| Crystal | System | Method | Wiberg bond index between Al and the carboxyl O of the ligand | Minimum Al–water Wiberg bond order | Highest WBI among the Al–H2O bonds |
|---|---|---|---|---|---|
| [Al(C4H2O4)(H2O)4]⁺ cation in water | octahedral, singlet, ligand bound by 2 carboxyl O; ligand, in any protonation state: maleate | ωB97M-V/SMD//B3LYP-D4 with no outer waters | 0.46 | 0.34 | 0.35 |